- Al2InAsSb2 (No. 156): PET-OMAD-S (machine-learned potential) elastic constant C44 23.27 GPa, Poisson's ratio (Hill average) 0.285, Vickers hardness (empirical estimate) 3.795 GPa, longitudinal speed of sound in a polycrystal 4.216 km/s, transverse speed of sound in a polycrystal 2.312 km/s, elastic Debye temperature 250.7 K